DFT results

ZnCd$_2$Cu$_3$ (#194) was studied in DFT-r2SCAN, where its r2SCAN full-QHA average linear CTE at room temperature equals 21.3 ppm/K and its r²SCAN fraction of the positive part of CTE(300 K) compensated by modes with γ$_i$ < 0 equals 0.00 %.